* cubic InIrFeHf (#216), (110) biaxial strain, ε = -2.4%: DFT-PBEsol density of states within about 0.2 eV of the Fermi level 0.246 states/eV per atom, mean Fermi velocity 2.477 10⁵ m/s, energy relative to the unstrained cell 23.17 meV/atom, mean in-plane stress, positive in tension -10.35 GPa
* cubic Si4C3Ge (#215), external pressure of 4 GPa: DFT-PBEsol density of states within about 0.2 eV of the Fermi level 0.146 states/eV per atom
* monoclinic InAgAu2 (#12): r2SCAN+rVV10 density of states within about 0.2 eV of the Fermi level 0.294 states/eV per atom, mean Fermi velocity 12.03 10⁵ m/s
* orthorhombic In2B3P5 (#44), using the Ga2B3P5 cell parameters: DFT (LDA) density of states within about 0.2 eV of the Fermi level 0.065 states/eV per atom
* rhombohedral AlB3N3P (#160): r2SCAN-L density of states within about 0.2 eV of the Fermi level 0.057 states/eV per atom
* tetragonal RhMoNbTa (#99): DFT-PBEsol density of states within about 0.2 eV of the Fermi level 0.738 states/eV per atom, mean Fermi velocity 4.001 10⁵ m/s, shear modulus (Hill average) 82.26 GPa, Young's modulus (Hill average) 221.6 GPa, elastic constant C11 359.1 GPa, elastic constant C12 200.0 GPa
* orthorhombic Ag3W (#47): SG4 density of states within about 0.2 eV of the Fermi level 0.583 states/eV per atom, mean Fermi velocity 4.156 10⁵ m/s
* trigonal NbZr3Si2C2 (#156): DFT-HSE06 density of states within about 0.2 eV of the Fermi level 0.412 states/eV per atom
* hexagonal Ga2Al3ZnCa3 (#189), using the Ca3ZnAl3Sn2 cell parameters: HSEsol density of states within about 0.2 eV of the Fermi level 0.383 states/eV per atom
* tetragonal Pd2Ta3 (#139), (001)-plane biaxial strain: +2%, cell clamped out of plane: DFT-r2SCAN density of states within about 0.2 eV of the Fermi level 0.703 states/eV per atom, energy relative to the unstrained cell 19.06 meV/atom, mean in-plane stress, positive in tension 8.723 GPa
* tetragonal IrDySi3 (#107), -2% uniaxial deformation along [100]: DFT-r2SCAN (remark: doubtful: the cells may be in different spin or electronic states, so their differences needn't come from the stated change) density of states within about 0.2 eV of the Fermi level 0.772 states/eV per atom, spin polarisation near the Fermi level -69.53 %, largest spin moment on one atom 4.570 μB, energy relative to the unstrained cell -2.971 meV/atom, uniaxial stress, positive in tension -3.616 GPa [experiment: unstrained IrDySi3 (I4mm): ordered moment = 8.7 μB (for Dy, average moment, incommensurate modulated structure, 161Dy Mossbauer)]
* tetragonal Lu3Ba (#123): BEEF-vdW density of states within about 0.2 eV of the Fermi level 1.736 states/eV per atom, mean Fermi velocity 2.237 10⁵ m/s, shear modulus (Hill average) 13.98 GPa, Young's modulus (Hill average) 35.97 GPa, elastic constant C11 58.67 GPa, elastic constant C12 1.94 GPa
* tetragonal AlGa2AgGd (#119): PBEsol+SOC density of states within about 0.2 eV of the Fermi level 0.397 states/eV per atom, largest spin moment on one atom 6.757 μB, largest orbital moment on one atom, in size 0.091 μB
* tetragonal Ni2HfSi2 (#139), +2% uniaxial deformation along [001]: revTPSS density of states within about 0.2 eV of the Fermi level 0.578 states/eV per atom, energy relative to the unstrained cell 2.696 meV/atom, uniaxial stress, positive in tension 3.545 GPa
* NiCu3 (I4/mmm): AM05 density of states within about 0.2 eV of the Fermi level 0.469 states/eV per atom, mean Fermi velocity 5.355 10⁵ m/s
* In5N4P (R3m), at 5 GPa: r2SCAN+SOC density of states within about 0.2 eV of the Fermi level 0.062 states/eV per atom
* Hf2N (Pnnm): DFT-r2SCAN density of states within about 0.2 eV of the Fermi level 0.387 states/eV per atom
* tetragonal Zn2Pd4La (#139): AM05 density of states within about 0.2 eV of the Fermi level 0.395 states/eV per atom
* trigonal La2CaTe3 (#164): OFR2 density of states within about 0.2 eV of the Fermi level 0.468 states/eV per atom
* tetragonal Mg4LaGe3 (#123), using the SrMg4Ge3 cell parameters: vdW-DF-C09 density of states within about 0.2 eV of the Fermi level 0.340 states/eV per atom
* tetragonal Al5Pt4Cu (#83): DFT-PBEsol density of states within about 0.2 eV of the Fermi level 0.318 states/eV per atom
* NaAu3SnTe4 (P-43m): AM05+SOC (remark: doubtful) density of states within about 0.2 eV of the Fermi level 0.547 states/eV per atom
* tetragonal AgRhMg4 (#123), external pressure of 1.5 GPa: DFT-r2SCAN density of states within about 0.2 eV of the Fermi level 0.264 states/eV per atom
* Mg4Co (I4/m): DFT-PBEsol density of states within about 0.2 eV of the Fermi level 0.396 states/eV per atom, shear modulus (Hill average) 35.00 GPa, Young's modulus (Hill average) 85.15 GPa, elastic constant C11 82.24 GPa, elastic constant C12 20.45 GPa, elastic constant C13 34.18 GPa
* hexagonal InNi2Y (#194): DFT-HSE06 density of states within about 0.2 eV of the Fermi level 0.477 states/eV per atom
* trigonal Sn3Se4Te2 (#164), using the Pt3Se4Te2 cell parameters: r2SCAN+rVV10 density of states within about 0.2 eV of the Fermi level 0.281 states/eV per atom
* C15b Laves phase SnCu4Mg, (001) biaxial strain, ε = +1%: DFT-r2SCAN density of states within about 0.2 eV of the Fermi level 0.145 states/eV per atom, energy relative to the unstrained cell 1.809 meV/atom, mean in-plane stress, positive in tension 1.969 GPa
* tetragonal HfAsP (#129): DFT-PBEsol density of states within about 0.2 eV of the Fermi level 0.349 states/eV per atom, shear modulus (Hill average) 58.36 GPa, Young's modulus (Hill average) 152.6 GPa, elastic constant C11 200.3 GPa, elastic constant C12 101.5 GPa, elastic constant C13 79.36 GPa
* hexagonal Pt5Ba (#191): r2SCAN+SOC (remark: doubtful) density of states within about 0.2 eV of the Fermi level 0.690 states/eV per atom
* hexagonal PbSTe (#186), using the SnSTe cell parameters: SCAN+rVV10 density of states within about 0.2 eV of the Fermi level 0.779 states/eV per atom
* rhombohedral TiYN2 (#166): DFT-r2SCAN density of states within about 0.2 eV of the Fermi level 0.324 states/eV per atom, mean Fermi velocity 5.816 10⁵ m/s
* orthorhombic AuPtIrTi (#47): LAK density of states within about 0.2 eV of the Fermi level 0.318 states/eV per atom, mean Fermi velocity 3.306 10⁵ m/s